First-principles data

Crystal & Space group & Case & Method & Computed band gap [eV] \\
\hline
tetragonal SmIr$_2$Sn$_2$ & I4/mmm & - & HSE06 & 0.00 \\
rhombohedral ErAlO$_3$ (erbium aluminate) & R-3c & - & HSE06 & 5.58 \\
monoclinic Na$_2$InScSeS$_3$ & Pm & - & PBEsol & 0.99 \\
InAl3As3N & Pm & - & r2SCAN & 0.00 \\
monoclinic CaZnF$_5$ & C2/c & - & HSE06 & 0.00 \\
tetragonal Sr$_2$MgO$_2$ClBr & I4mm & - & HSE06 & 5.32 \\
trigonal SnGe$_4$C & P3m1 & - & mTASK & 0.00 \\
orthorhombic RbKPdBr$_4$ & Pmmm & - & TASK & 1.83 \\
monoclinic Mg$_2$ZnCd$_3$Se$_3$Te$_3$ & Cm & - & HSE06 & 1.52 \\
Mg4CdS5 & R3m & on the lattice of Mg4CdSe5 & PBE0+SOC & 3.54 \\
Mg4GeSe5 & I4/m & +1% biaxial strain in the (001) plane & TASK & 1.57 \\
monoclinic ordered Sn$_{0.5}$Ge$_{0.5}$ & C2/m & under 6 GPa pressure & HSE06 & 0.52 \\